gaseous Zr(NH2)3, name: triamidozirconium by G0W0@ωB97X-D3(BJ)//ωB97X-D3(BJ) (remark: not checked against measurements) → EB of occupied level 7 (numbered from the HOMO, degenerate levels grouped) 25.4 eV, EB of occupied level 8 (numbered from the HOMO, degenerate levels grouped) 35.1 eV, EB of occupied level 9 (numbered from the HOMO, degenerate levels grouped) 36.0 eV
gaseous Co(MeCp)(chd), name: (1,3-cyclohexadiene)(methylcyclopentadienyl)cobalt by G0W0@ωB97X-D3(BJ)//ωB97X-D3(BJ) (remark: not checked against measurements) → EB of occupied level 7 (numbered from the HOMO, degenerate levels grouped) 9.0 eV, EB of occupied level 8 (numbered from the HOMO, degenerate levels grouped) 10.7 eV, EB of occupied level 9 (numbered from the HOMO, degenerate levels grouped) 11.6 eV, EB of occupied level 10 (numbered from the HOMO, degenerate levels grouped) 12.4 eV, EB of occupied level 11 (numbered from the HOMO, degenerate levels grouped) 12.7 eV, EB of occupied level 12 (numbered from the HOMO, degenerate levels grouped) 13.0 eV